Computed values

When the neutral point defect Va_Br (7-fold site) in BaBr6Th (space group No. 51) (32-atom cell, from the pure elements) is calculated with SevenNet-l3i5 (machine-learned potential) (remark: doubtful: it includes the strain energy of another functional's geometry), the formation energy is 1.82 eV.
We ran SevenNet-0 (machine-learned potential) on the neutral point defect Mo_Cr in C2CrMo (space group No. 194) (32-atom cell, from the pure elements) and found that its formation energy is -0.33 eV.
We ran DFT-PBEsol on a neutral Co vacancy in CoS2 (space group Pa-3) (24-atom cell, Co-rich) and found that its formation energy is 1.31 eV.
When a neutral Al vacancy in Mg2AlIn (space group P2/m) (32-atom cell, from the pure elements) is calculated with DFT-PBEsol, the formation energy is 0.53 eV.
We ran PET-MAD-S 1.6 (machine-learned potential) on the neutral point defect Va_Ta in S2Se2TaW (space group No. 156) (24-atom cell, from the pure elements) (remark: doubtful: it includes the strain energy of another functional's geometry) and found that its formation energy is 4.54 eV.
When the neutral point defect Va_Sb in BiMgSbY (space group No. 129) (32-atom cell, from the pure elements) is calculated with MACE-MPA-0 (machine-learned potential), the formation energy is 2.01 eV.
When a neutral H interstitial in ZrSnS4 (space group Imma) (24-atom cell, from the pure elements) is calculated with BLYP (remark: doubtful: it includes the strain energy of another functional's geometry), the formation energy is 0.14 eV.
When the neutral point defect Va_Cl (site 2 of 2) in Cl2CsO6Rb (space group No. 160) (30-atom cell, from the pure elements) is calculated with DFT-PBE, the formation energy is 1.30 eV.
We ran DFT-PBE on the neutral point defect Va_O in CdO (space group No. 225) (32-atom cell, Cd-rich) (remark: doubtful) and found that its formation energy is 0.53 eV.
When the neutral point defect Va_Sn (site 3 of 3) in Ge6SiSn3 (space group No. 8) (30-atom cell, from the pure elements) is calculated with vdW-DF-cx (remark: doubtful: it includes the strain energy of another functional's geometry), the formation energy is 1.88 eV.
When the neutral point defect Ti_Si (10-fold site) in HfSi4Ti (space group No. 22) (36-atom cell, from the pure elements) is calculated with DFT-PBEsol, the formation energy is 1.05 eV.
When the neutral point defect Se_Sb (next to 3 Se and 3 Te) in a sheet of BiSb3Se3Te3 (20-atom cell, from the pure elements) is calculated with DFT-PBEsol, the formation energy is 1.19 eV.
We ran MACE-MPA-0 (machine-learned potential) on a neutral Al-on-Ga antisite (6-fold site) in InGa2AlO6 (space group Cm) (30-atom cell, from the pure elements) and found that its formation energy is -2.83 eV.
We ran DFT-r2SCAN on a neutral Al-on-In antisite in AlInO3 (space group R32) (40-atom cell, from the pure elements) (remark: doubtful: it includes the strain energy of another functional's geometry) and found that its formation energy is -3.45 eV.
We ran DFT (LDA) on the neutral point defect F_i in ISbSe (space group No. 62) (24-atom cell, from the pure elements) (remark: doubtful: it includes the strain energy of another functional's geometry) and found that its formation energy is -1.69 eV.
We ran DFT-PBEsol on a neutral Be vacancy in Be2Ir4GaAl (space group R-3m) (32-atom cell, from the pure elements) and found that its formation energy is 2.91 eV.
We ran RPBE on the neutral point defect Ge_Sn in Ge7Sn (space group No. 156) (under +3% of biaxial strain in the (0001) plane, 32-atom cell, Sn-rich) and found that its formation energy is -0.09 eV.
We ran DFT-PBEsol on the neutral point defect Va_O (next to 1 Ge and 2 Sn) in GeO4Sn (space group No. 65) (24-atom cell, from the pure elements) and found that its formation energy is 3.85 eV.
When the neutral point defect Va_O (site 1 of 6) in Cd2MgO6Zn3 (space group No. 8) (36-atom cell, from the pure elements) is calculated with r2SCAN+D4, the formation energy is 2.64 eV.
When the neutral point defect Va_Si in β-CSi (32-atom cell, Si-rich) is calculated with DFT-PBEsol, the formation energy is 8.13 eV.
We ran r2SCAN+D3(BJ) on the neutral point defect H_i in fluorite-type H2La (48-atom cell, H-rich) (remark: doubtful: it includes the strain energy of another functional's geometry) and found that its formation energy is -0.63 eV.
We ran MACE-MPA-0 (machine-learned potential) on the neutral point defect Sn_Si in O4SiSn (space group No. 4) (24-atom cell, from the pure elements) and found that its formation energy is 4.56 eV.
When a neutral N vacancy (site 3 of 3) in HfZrTiN3 (space group Imm2) (30-atom cell, from the pure elements) is calculated with DFT-PBE (remark: doubtful: it includes the strain energy of another functional's geometry), the formation energy is 3.47 eV.
When the neutral point defect Va_Si (site 2 of 5) in Ge3Si5 (space group No. 1) (32-atom cell, Ge-rich) is calculated with PBE+D2 (remark: doubtful: it includes the strain energy of another functional's geometry), the formation energy is 3.04 eV.